First-principles data

magnesium manganese telluride (Mg2MnTe3) [Cc] by r2SCAN+rVV10 -> second-order elastic constant C44 11.0 GPa, second-order elastic constant C55 11.0 GPa, second-order elastic constant C66 14.4 GPa, second-order elastic constant C15 4.8 GPa, second-order elastic constant C25 -4.7 GPa, second-order elastic constant C35 0.1 GPa